Simulation summary

YGeS (I4/mmm), (100)-oriented surface, 3.7 Å slab by HSE06 (remark: doubtful: it includes the strain energy of another functional's geometry) => surface energy σ 0.8 J m⁻²
NiHfGe (Pnma), (010)-oriented surface, 5.7 Å slab by PET-OMat-S (machine-learned potential) => surface energy σ 2.0 J m⁻²
Pd<sub>5</sub>Mo (Cmmm), (010)-oriented surface, 11.6 Å slab by r2SCAN => surface energy σ 1.5 J m⁻²
Rh<sub>3</sub>Y<sub>2</sub>Si (P6<sub>3</sub>/mmc), (10-10)-oriented surface, 9.5 Å slab by optB88-vdW (remark: doubtful: it includes the strain energy of another functional's geometry) => surface energy σ 1.9 J m⁻²